First-principles data

Task: estimate the r²SCAN result for a Zn atom (bonded to 3 O; 3.54 Å from the defect) at an O vacancy (charge 0; the missing O was bonded to 2 Ga and 1 Zn; nearest metals Ga at 1.3 Å, Zn at 1.9 Å, Ga at 2.5 Å, Ga at 3.1 Å and Zn at 3.4 Å) in am-InGaZnO4 (remark: such values missed their lab check; a learned potential made the glass).
Answer: zinc-67 quadrupolar coupling C_Q 52.3 MHz and EFG asymmetry parameter η 0.23